Calculations on Ge1 Si1 Sn1 (Cm) with MACE-MPA-0 (machine-learned potential) yield a cell volume per atom of 25.8 A^3/atom.